* RbKSc2As2O in I4mm, (100) surface, 10.8 Å film: SevenNet-l3i5 (machine-learned potential) specific surface energy 0.58 J/m^2
* Hf$_3$Ti$_5$C$_2$N$_4$ in P1: PET-OMAD-S (machine-learned potential) atomic volume 11.8 Å3/atom
* In2Ga3AsSb4 in R3m, (11-20) surface, 8.8 Å film: DFT-r2SCAN EA 3.87 eV
* WAl5 in P6322: rev-vdW-DF2 mean density of states in a window of roughly ±0.4 eV centred on E$_F$ 0.189 states/eV per atom
* BaNiSi(100) in P4/nmm, d$_{slab}$ = 12.0 Å: rMS-RPBEl theoretical electronic band gap 0.00 eV
* tetragonal Pt$_3$Al in P4/mbm, $\mathrm{Mg_{Al}}$, site fraction 1/8: DFT-PBEsol mean density of states in a window of roughly ±0.4 eV centred on E$_F$ 0.561 states/eV per atom
* SnAsTe$_3$ in P2$_1$/m: DFT-PBEsol mean density of states in a window of roughly ±0.2 eV centred on E$_F$ 0.427 states/eV per atom
* Ti$_6$TeSe in Pm-3: RPA@r2SCAN enthalpy of formation -0.34 eV atom⁻¹
* AuAl$_7$ in Fm-3m, $\mathrm{Ge_{Al}}$ (next to 12 Al), site fraction 1/56: SevenNet-0 (machine-learned potential) ΔE$_{sub}$ 0.19 eV
* Ta$_2$NbWC$_3$(11-20) in R3m, d$_{slab}$ = 6.2 Å: vdW-DF-cx theoretical electronic band gap 0.00 eV
* MoCoGe, (001)-cut slab, thickness: approx. 14 Å, indexing: ordered cell, substitution: Zr for outermost Mo: DFT-r2SCAN (remark: doubtful: the cells may be in different spin or electronic states, so their differences needn't come from the stated change) mean density of states in a window of roughly ±0.2 eV centred on E$_F$ 0.663 states/eV per atom
* Ca$_2$ZnNSb in P2$_1$/m: MS-B86bl (remark: doubtful: it includes the strain energy of another functional's geometry) enthalpy of formation -0.70 eV atom⁻¹
* SrAl$_2$S$_4$ in Cccm, $\mathrm{v_{Sr}}^{0}$, 28-atom simulation cell: DFT-PBEsol (remark: doubtful: the moment doesn't fit the electron count, so bands are partly filled on this k-mesh) net spin magnetisation per cell 1.749 Bohr magnetons, maximum local spin moment 0.305 Bohr magnetons
* VFe$_4$S$_4$ in I4/m: DFT-PBEsol mean density of states in a window of roughly ±0.4 eV centred on E$_F$ 0.848 states/eV per atom, spin polarization ratio near the Fermi energy -7.72 %, maximum local spin moment 0.897 Bohr magnetons, mixing energy relative to V$_5$S$_4$ and Fe$_5$S$_4$ in the I4/m structure 37.98 meV per atom
* Mg$_5$In$_6$Al in Immm, $\mathrm{Mg_{In}}^{0}$ (next to 1 Al, 4 In and 7 Mg), 36-site supercell, all Δμ = 0 relative to the elemental phases: DFT-PBEsol defect formation energy 0.03 eV
* CaZnSbH(11-20) in R3m, d$_{slab}$ = 6.4 Å: DFT-PBEsol specific surface energy 0.56 J/m^2